Crystal & Space group & Case & Method & Remark & Maximum zone-center phonon frequency (no LO-TO splitting) [1/cm] & measured \\
\hline
ZnIn & P-6m2, #187 & - & PBE & without LO-TO splitting & 156 & - \\
CdSe & F-43m & on the lattice of CdS & PBEsol & without LO-TO splitting & 209 & unstrained CdSe (zincblende, F-43m): zone-centre TO phonon 169 cm⁻¹ (300 K) \\